Simulation summary

At the MS2 level, AlAsGaP in Pmc21, #26 shows a calculated band gap of 1.5 eV.
According to PBE, Bi_Ge (6-fold site) in hafnium digermanide in Cmcm, #63 (doped with 12.5% bismuth) has a density of states within about 0.4 eV of the Fermi level of 0.389 states/eV per atom.
According to PBE, the (110) face of Mg-Ag-Al compound MgAg2Al in Fm-3m, #225 (6.9-Å-thick slab) has a surface energy of 0.8 J/m².
At the LDA level, B2Mo3P2W3 in Amm2, #38 (remark: doubtful: it includes the strain energy of another functional's geometry) shows a formation energy of -0.3 eV per atom.